Simulation summary

[r²SCAN+rVV10 with HSE06 band edges] Nb3Si2(100) on top of MgWO4(010) (remark: this method failed a lab check: a barrier's change between two metals on one substrate): Schottky barrier Φn = 0.498 eV, Schottky barrier Φp = 4.32 eV
[r²SCAN+rVV10] CoSi2(111)/Cu(111) interface: interfacial work of separation = 3.15 J m⁻², shortest nearest-neighbor distance across the interface = 2.20 Å, ΔΦ (CoSi2 relative to Cu) = 0.296 eV
[r²SCAN+rVV10 with HSE06 band edges] Ru(0001)/Zr-terminated CaZrO3(010) (orthorhombic perovskite structure) interface: Schottky barrier Φn = 2.35 eV
[r²SCAN+rVV10] Fddd TiSi2(010) on Pnma TiSi(001): interfacial work of separation = 2.46 J m⁻², shortest nearest-neighbor distance across the interface = 2.26 Å, ΔΦ (TiSi2 relative to TiSi) = 0.511 eV
[r²SCAN+rVV10 with HSE06 band edges] Bi(0001)/LaOBr(001) (matlockite structure) interface: Schottky barrier Φn = 1.79 eV
[r²SCAN+rVV10] Fm-3m Ag(111) on I4/mmm Sr4As2O(001): shortest nearest-neighbor distance across the interface = 2.70 Å, interface dipole Δ = 1.97 eV
[r²SCAN+rVV10] YH2(111)/c-BN(110) interface (remark: this method failed a lab check: work of separation): interfacial work of separation = 1.56 J m⁻²
[r²SCAN+rVV10] Ca3Ti2O7(100)/GaAs(110) interface, lattice match 2: interfacial work of separation = 0.711 J m⁻², shortest nearest-neighbor distance across the interface = 1.89 Å, interface dipole Δ = -2.55 eV
[HSE06 with r²SCAN's spin-orbit shift] monolayer Mo0.75W0.25S2 stacked on monolayer GaS: calculated energy gap of GaS = 3.30 eV, calculated energy gap of Mo0.75W0.25S2 = 2.06 eV
[HSE06+SOC] Si0.25Ge0.75/Si heterostructure, coherently strained to (001)-oriented Si0.25Ge0.75: conduction band step from Si0.25Ge0.75 to Si = -0.693 eV, valence band step from Si to Si0.25Ge0.75 = 0.395 eV, calculated energy gap of Si0.25Ge0.75 = 0.925 eV, calculated energy gap of Si = 0.627 eV
[r²SCAN+rVV10] Sc2C(10-10)/cubic TaN(100) interface: interfacial work of separation = 3.15 J m⁻², shortest nearest-neighbor distance across the interface = 2.09 Å, ΔΦ (Sc2C relative to TaN) = -0.181 eV
[r²SCAN+rVV10] Fd-3m ZnFe2O4(100) on C2/m Ga2O3(100): interfacial work of separation = 1.30 J m⁻², shortest nearest-neighbor distance across the interface = 1.89 Å, interface dipole Δ = 0.368 eV
[r²SCAN] L21 MnFe2Si: bulk modulus B0 = 223 GPa
[r²SCAN] a-Al2O3 with a TiTl overlayer (remark: a learned potential made the glass): Φm,vac (separated metal slab) = 3.67 eV, ideal work of separation with unrelaxed surfaces = 0.909 J m⁻²
[r²SCAN+rVV10 with HSE06 band edges] Fm-3m NiSi2(111) on Pn-3m Cu2O(111) (remark: this method failed a lab check: a barrier's change between two metals on one substrate): Schottky barrier Φn = 0.831 eV, Schottky barrier Φp = 1.12 eV
[r²SCAN+rVV10] Fm-3m PbTe(110) on Fm-3m Na2S(110), fit 2: interfacial work of separation = 0.747 J m⁻², shortest nearest-neighbor distance across the interface = 2.83 Å, interface dipole Δ = 1.11 eV